Simulation summary

## Na5HCl2F2 [C2/m, #12]
SevenNet-0+D3(BJ) (machine-learned potential) results
remark: doubtful: the cell and its end members may not have kept one structure
mixing energy relative to Na5HF4 and Na5HCl4 in the C2/m structure: 44.04 meV atom⁻¹